Computed values

We ran r2SCAN on Ge₂Si (space group I4/mcm, no. 140) and found that its density is 5.425 g/cm³, its mean distance to the nearest neighbour is 2.637 Å, its lattice constant a is 6.275 Å, its lattice constant c is 5.390 Å and its mean distance from the Ge site to its 15 nearest neighbours is 3.118 Å.